{"compound": "a-In–Ga–Zn–O with cation ratio In:Ga:Zn = 2:3:1", "system": "O atom (bonded to 1 In and 2 Zn; 3.14 Å from the defect) at an O vacancy (charge +2; the missing O was bonded to 2 In and 1 Ga; nearest metals In at 2.1 Å, In at 2.4 Å, Ga at 2.8 Å, Ga at 3.1 Å and Zn at 3.3 Å)", "method": "DFT-r2SCAN", "remark": "not checked against measurements; a learned potential made the glass; includes a lasting rearrangement of the glass; without the cell's charged background, about 0.2 eV higher per unit of positive charge; with the core hole its sign may differ", "initial-state O 1s binding-energy shift (relative to its element's mean in the defect-free film) [eV]": -0.13, "initial-state O 1s binding-energy shift (relative to the same atom without the defect) [eV]": 0.17}
{"compound": "SiO2 layer on the 4H-SiC(11-20) surface", "system": "O vacancy (charge +2; 1.7 Å into the amorphous SiO2 from the interface; nearest its centre are H at 0.9 Å, Si at 1.7 Å and O at 2.3 Å) in a stack", "method": "PBEsol on HSE06 geometries", "remark": "atoms' shifts narrowly missed their lab check; one small model of the interface; a bond of the stack has broken", "initial-state Si 2p binding-energy shift caused by the defect (one atom 2.9 Å from the defect's centre) [eV]": 2.39, "initial-state O 1s binding-energy shift caused by the defect (one atom 3.1 Å from the defect's centre) [eV]": 0.61, "initial-state O 1s binding-energy shift caused by the defect (one atom 3.2 Å from the defect's centre, the lower in value of 2 sorts there) [eV]": 0.56, "initial-state O 1s binding-energy shift caused by the defect (one atom 3.2 Å from the defect's centre, the higher in value of 2 sorts there) [eV]": 0.71, "initial-state C 1s binding-energy shift caused by the defect (one atom 3.2 Å from the defect's centre) [eV]": 1.48, "initial-state O 1s binding-energy shift caused by the defect (one atom 3.3 Å from the defect's centre, the lower in value of 2 sorts there) [eV]": 0.69}
{"compound": "a single Au adatom on Ge(100)-(2×1), with one H on each dimer atom", "method": "DFT-PBEsol", "remark": "the same calculation in r2SCAN+rVV10 missed its lab check on barriers; a lower route may have been missed; the adatom is metastable, as it's lower once it enters or rearranges the surface; it may sink or react before it hops; it has partly or wholly broken a bond of the surface", "hopping diffusion barrier in the easiest direction [eV]": 0.815, "hopping diffusion barrier in the second easiest direction [eV]": 0.815}
{"compound": "hexagonal lanthanum oxide", "space_group": "P-3m1", "system": "N at the O position, spin-polarized, total moment 1 μB at charge state +4 and 2 μB at charge state +3, not the lowest-energy structure but a metastable one at charge state +4", "method": "DFT-HSE06", "remark": "may be a broken-symmetry spin state; one charge is never the lowest (negative U); the host also self-traps holes; such energies were too low in their lab check", "vertical photoionization energy (hole release from charge +4) [eV]": 1.25}
{"compound": "monoclinic gallium oxide", "system": "Ca–Al complex (Ca_Ga–Al_Ga), charge +1, spin 1, on the Ga site with 6 O at a mean 2.00 Å and the Ga site with 6 O at a mean 2.00 Å, about C1 symmetry, nucleus: Ga with 4 O at 1.80 to 1.90 Å, 1.9 Å from the atom with the most spin", "method": "DD-PBE0 on HSE06 geometries", "remark": "the isotropic part lacks core polarization", "isotropic ⁶⁹Ga hyperfine coupling a [MHz]": -37.5, "axial ⁶⁹Ga hyperfine coupling b (A∥ = a + 2b) [MHz]": 1.00}
{"compound": "gaseous MgCl(SMe)", "system": "name: chloro(methanethiolato)magnesium", "method": "binary-encounter-Bethe (BEB) theory on G0W0 levels//ωB97X-D3(BJ)", "remark": "this method missed its lab check", "peak total electron-impact ionization cross section [Å²]": 13.7}
{"compound": "niobium nitride", "space_group": "P-6m2", "system": "bound O–vacancy pair, with the vacancy on the N site,, O coordinated by 6 Nb and 2 N, vacancy formation energy included, O referenced to O2 gas and removed N to elemental N", "method": "RPBE on rescaled r²SCAN geometries", "remark": "not checked against measurements", "solution energy (without zero-point energy) [eV]": -1.19, "solution energy (with zero-point energy from r2SCAN) [eV]": -1.16}
{"compound": "O-deficient orthorhombic Pca2_1 Hf0.5Zr0.5O2 with uncompensated vacancies on 3.12% of the O sites", "system": "coherent with the (111) plane of the polar phase at +2% biaxial strain, in its own most stable orientation, one SQS supercell (Hf16Zr16O62)", "method": "DFT-PBEsol", "remark": "not checked against measurements", "energy relative to the polar Pca21 film [meV per formula unit]": 0.0}
{"compound": "W(110) (clean)", "system": "band of the symmetric W-O stretch of O bonded to C and two W (one mode per cell) at the reacting site after the step Ru(dmbd)(CO)3 → Ru(dmbd)(CO)2* + CO* (dmbd = 2,3-dimethylbutadiene), in-plane cell area of 1.1 nm²", "method": "r²SCAN+rVV10", "remark": "not checked against measurements; the product may have lower forms", "infrared intensity (per cell, field normal to the surface) [km/mol]": 1.8}
{"compound": "rutile tin dioxide", "space_group": "P42/mnm", "system": "Zn–Ta complex (Zn_Sn–Ta_Sn), charge +1, spin 1, about C1 symmetry, nucleus: O with 2 Sn at 2.15 to 2.16 Å and 1 Zn at 2.31 Å, with the most spin", "method": "DFT-HSE06", "principal ¹⁷O hyperfine value (smallest in size) [MHz]": 41.8, "principal ¹⁷O hyperfine value (middle in size) [MHz]": 42.3, "principal ¹⁷O hyperfine value (largest in size) [MHz]": -160, "core-polarization part of the isotropic ¹⁷O hyperfine coupling [MHz]": 58.0}
{"compound": "AlN", "space_group": "P63mc", "system": "ordered alloy with Te on 1 of 8 N sites, wurtzite structure, neutral Al8N7Te cell of symmetry P3m1, in tension along [0001], other stresses relaxed", "method": "DFT-r2SCAN", "transverse strain (perpendicular to the load and to [2-1-10], at 1% tensile strain) [%]": -0.2, "transverse strain (perpendicular to the load and to [2-1-10], at 2.5% tensile strain) [%]": -0.4, "transverse strain (perpendicular to the load and to [2-1-10], at 5% tensile strain) [%]": -0.8, "transverse strain (perpendicular to the load and to [2-1-10], at 6.2% tensile strain) [%]": -0.9, "transverse strain (perpendicular to the load and to [2-1-10], at 7.5% tensile strain) [%]": -1.1, "transverse strain (perpendicular to the load and to [2-1-10], at 8.8% tensile strain) [%]": -1.2}
{"compound": "hexagonal gallium nitride", "system": "P–Mn complex (P_N–Mn_Ga), charge +2, spin 1, about C3v symmetry, nucleus: P with 1 Mn at 2.16 Å and 3 Ga at 2.27 Å, part of the defect, 2.16 Å from the atom with the most spin", "method": "r²SCAN on HSE06 geometries", "remark": "the isotropic part lacks core polarization", "isotropic ³¹P hyperfine coupling a [MHz]": -33.7, "axial ³¹P hyperfine coupling b (A∥ = a + 2b) [MHz]": -14.0}